Simulation summary

* Cr1 Ni6 Sn1 in P4/mmm, -1% axial strain in the [001] direction: r2SCAN meta-GGA volume 11.7 Å³ per atom